We ran HSE06 at r²SCAN's lattice on Pt on Si's site next to interstitial F in diamond cubic Si (Fd-3m) (charge 0, C1 but nearly Cs symmetry, local vibrational mode: the only one, mainly a stretch of Si-F) and found that its harmonic wavenumber (64-site cell, one k-point) is 583 cm-1. We ran DFT-PBEsol on the band of the Mo-N stretch of N bonded to Mo and Si (mixed with the twist of NH2 bonded to two Si; Si-N stretch of N bonded to Mo and Si; one mode per cell) at the reacting site before the step N-MoF5* + N2H4 → N-MoF4(NHNH2)* + HF (earlier: MoF6 binds at N-H and loses F as HF; one surface proton had also moved) on β-Si3N4(0001) (NH2: 6.0 nm⁻², NH: 6.0 nm⁻²) (lateral cell size 1.5 nm²) (remark: such values missed their lab check in r2SCAN+rVV10) and found that its harmonic wavenumber is 1070 cm-1. When the band of the symmetric C-H stretch of CH3 bonded to O (8 modes per cell) on low-cristobalite SiO2(101) (OCH3 coverage: 4.9 nm⁻²) (lateral cell size 1.6 nm²) is calculated with DFT-PBEsol (remark: such values missed their lab check in r2SCAN+rVV10), the harmonic wavenumber (intensity-weighted mean) is 2926 cm-1. When a nitrogen–carbon defect pair (N_i–C_i) in 4H-silicon carbide (P6_3mc) (4H polytype, charge -1, C1 symmetry, local vibrational mode: the highest of 7, shared by the defect's N and C) is calculated with RPBE at r²SCAN's lattice, the harmonic wavenumber is 1293 cm-1. When S on N's site next to interstitial H in wurtzite GaN (P63mc) (charge 0, Cs symmetry, local vibrational mode: the 2nd highest of 3) is calculated with RPBE at r²SCAN's lattice, the harmonic wavenumber is 1331 cm-1. When the band of the rock of CH3 bonded to Ru and Si (mixed with the rock of CH3 bonded to Si; the 3rd highest in wavenumber of 3 such; 3 modes per cell) at the reacting site before the step Cl* + SiMe3* → SiMe3Cl (earlier: SiMe3Cl dissociates at its bond to Cl) on pristine Ru(0001) (lateral cell size 1.0 nm²) is calculated with r²SCAN+rVV10 (remark: such values missed their lab check in r2SCAN+rVV10), the harmonic wavenumber (intensity-weighted mean) is 706 cm-1 and the harmonic wavenumber with D in place of H is 523 cm-1. When C on P's site in zinc-blende InP (F-43m) (charge -1, Td symmetry, local vibrational mode: the only one, 3-fold degenerate) is calculated with RPBE at r²SCAN's lattice, the harmonic wavenumber (64-site cell, one k-point) is 523 cm-1. When the band of the bend of OH bonded to two Al and Hf (the lower in wavenumber of 2 such; 2 modes per cell) at the reacting site before the step O-H* + O-HfCl3* → (O)2HfCl2* + HCl (earlier: HfCl4 binds at O-H and loses Cl as HCl) on (0001)-oriented α-Al2O3 with a hydroxylated surface (15.3 bridging OH sites/nm²) (lateral cell size 1.4 nm²) is calculated with DFT-PBEsol (remark: such values missed their lab check in r2SCAN+rVV10), the harmonic wavenumber (intensity-weighted mean) is 832 cm-1. When the band of the Hf-O stretch of OH bonded to Hf (mixed with the motion of the slab's own bonds; one mode per cell) at the reacting site before the step O-H* + HfBr4 → O-HfBr3* + HBr on hydroxylated monoclinic HfO2(-111), with 2.3 terminal OH and 2.3 bridging OH per nm² (1.3 nm² cell) is calculated with rev-vdW-DF2 (remark: such values missed their lab check in r2SCAN+rVV10; less sure, as it couples to atoms that were held), the harmonic wavenumber is 519 cm-1. When a tungsten–carbon defect pair (W_In–C_O) in cubic indium oxide (charge +3, C1 symmetry, local vibrational mode: the highest of 2 found about its light atoms, mainly a stretch of W-C) is calculated with RPBE at r²SCAN's lattice (remark: its lab check passed, but had no case like this), the harmonic wavenumber is 898 cm-1. We ran DFT (r2SCAN) on a hydrogen–oxygen defect pair (H_i–O_N) in aluminum nitride (charge 0, Cs symmetry, local vibrational mode: the highest of 3) and found that its harmonic wavenumber is 1948 cm-1 and its harmonic wavenumber (D in place of the defect's H) is 1393 cm-1.